DFT results

crystal  case  functional  remark  NQCC C_Q for ¹⁷O [MHz]
amorphous indium gallium zinc oxide with an atomic ratio of In:Ga:Zn = 2:1:2  O atom (bonded to 2 In and 2 Zn; 3.69 Å from the defect) at an O vacancy (charge +2; the missing O was bonded to 1 In and 2 Ga; nearest metals Ga at 2.6 Å, In at 2.7 Å, Ga at 2.8 Å, Zn at 3.3 Å and Ga at 3.3 Å)  LAK on r2SCAN geometries  such values missed their lab check; a learned potential made the glass  -2.86